Computed values

barium scandium cobalt phosphide BaScCo4P4 (P4/mmm), (101) facet, P-terminated, with P and Co beneath
functional: r2SCAN
work function: 4.3 eV

B3 aluminium arsenide(110) surface, AlAs-terminated, with AlAs beneath, from the bulk band edges
functional: HSE06
CBM depth below vacuum: 3.7 eV
lab value: AlAs (F-43m): electron affinity = 3.5 eV (300 K)

S3SbTl3 (R3m), point defect Cl_{S}, in the growth that favours it most
functional: r2SCAN+rVV10 with HSE06 band edges
defect formation energy E^f for a mid-gap Fermi level: 0.62 eV

zinc-blende gallium monoarsenide, (B_{Ga} + In_{Ga}) complex
functional: HSE06
remark: shallow levels aren't counted
stable charge state for all Fermi levels in the gap: 0 e

hafnium zirconium oxide Hf3ZrO8 (I-42m), point defect Hf_{i}
functional: r2SCAN with HSE06 band edges
remark: further charges may be stable
ZPL energy for hole capture by the +2 charge state: 3.91 eV
Franck-Condon shift d_FC for capture of a hole by a center of charge +2: 0.64 eV
mean phonon energy E_ph for capture of a hole by the +2 charge state: 63 meV
lower bound on the HR factor for hole capture at charge +2: 10.2
classical activation barrier to radiationless hole capture at a centre of charge +2: 4.15 eV
photoluminescence peak energy for radiative recombination of a valence-band hole with the defect in charge state +2: 3.26 eV

HfSe1.125S1.875 (P21/m), random solid solution
functional: HSE06
calculated SOC-corrected band gap: 1.66 eV
calculated smallest direct gap: 1.77 eV
calculated bowing constant of the band gap: 0.31 eV

Po2Th (P-3m1)
functional: r2SCAN+rVV10
formation enthalpy: -1.0 eV/atom

zirconium tin selenide Zr3Sn2Se8 (C2/m), point defect N_{Se}, site 4i at 0.11 0 0.4, in the growth that favours it most
functional: r2SCAN+rVV10 with HSE06 band edges
defect formation energy at the valence band maximum (q = 0): 1.26 eV
defect formation energy at the valence band maximum (q = -1): 1.26 eV